According to GGA-PBEsol, Ca2Li3 [P-3m1] has a D(E) averaged from about 0.2 eV below to about 0.2 eV above EF of 0.871 states/eV per atom, a free-carrier plasma energy averaged over all directions of 5.115 eV, a Drude ħω_p (ab-plane component) of 5.386 eV, a c-axis unscreened plasma energy of 4.526 eV, a mean ρ0 × λ over crystal directions of 11.41 10⁻¹⁶ Ω m² and a ρ0λ within the basal plane of 10.58 10⁻¹⁶ Ω m².
According to GFN1-xTB (tight binding), InGa2Al2As5 [I-4m2] has a lowest q = 0 optical phonon frequency ν_opt (minus sign if imaginary) of 28.10 cm-1.
At the r²SCAN level, CsZnAs [P-6m2] shows a conduction-band effective mass of 0.09 m_e.
At the HSE level, TiNi2 [Cmcm] shows a calculated electronic band gap of 0.0 eV.
At the r2SCAN+D3(BJ)-ATM level, Cs2CdCl2Br2 [I4/mmm] (remark: doubtful) shows a hole effective mass mh* harmonically averaged over directions of 2.887 m_e.
According to optB88-vdW, β-elemental tin [I41/amd] (uniaxial [100] strain of +0.5%) has a lowest q = 0 optical phonon frequency ν_opt (minus sign if imaginary) of 41.08 cm-1.
At the SevenNet-0 (machine-learned potential) level, Ga2AlSb2As [Imm2] shows a mean atomic volume of 28 Å^3/atom.
At the rVV10 level, MgAl2SnO6 [P-3m1] shows a VRH shear modulus G of 58.98 GPa, a Young's modulus (Voigt–Reuss–Hill average) of 145.2 GPa, an elastic stiffness constant C11 of 282.8 GPa, an elastic stiffness constant C12 of 94.43 GPa, an elastic stiffness constant C13 of 47.79 GPa and an elastic stiffness constant C33 of 70.20 GPa.